Simulation summary

ScPdSi in Pnma / MS0 (remark: doubtful: it includes the strain energy of another functional's geometry) / energy of formation -0.97 eV per atom
RhTeBr in P3m1, sheet, 2L / r2SCAN meta-GGA (remark: doubtful) / electron affinity 3.96 eV
Mn3Co in I4/mmm, (100) surface, 3.5 Å film / HSE06 hybrid DFT / calculated band gap 0.00 eV
Zn2Al2Au2Sc3 in Cm / HSE06 hybrid DFT (remark: doubtful: it includes the strain energy of another functional's geometry) / energy of mixing from Sc3Au2Zn4 and Sc3Au2Al4 in the C2/m structure -10.08 meV/atom
Cu5Si2S7 in C2, neutral N interstitial, supercell of 28 atoms / MS-PBEl / density of states within about 0.4 eV of the Fermi level 0.374 states/eV per atom
(11-20) AlCu7 surface in R-3m, 5.2 Å thick film / HSE06 hybrid DFT (remark: doubtful: it includes the strain energy of another functional's geometry) / surface energy 1.42 J/m²
(001) IrSc2O6 surface in P4_2/mnm, 9.3 Å thick film / MACE-MPA-0 (machine-learned potential) / surface energy 1.34 J/m²
Ni4Cu4Zn in I4/mmm, Au substituting for Cu, 1 in 12 / HSE06 hybrid DFT / density of states within about 0.4 eV of the Fermi level 0.504 states/eV per atom
(110) AuMgSb surface in F-43m, 11.4 Å thick film / v2-sregTM / work function 4.23 eV
MgCu5 in C2/m, (110) surface, 10.0 Å film / HSE06 hybrid DFT / density of states within about 0.2 eV of the Fermi level 0.262 states/eV per atom
AlScO3 perovskite, Ge substituting for Al, Ge doping level: 12.5% / DFT (PBEsol) / net spin moment of the cell 1 μB / largest spin moment on one atom 0.255 μB
Al3CuPd4 in P4/mmm / DFT (PBEsol) / calculated band gap 0.00 eV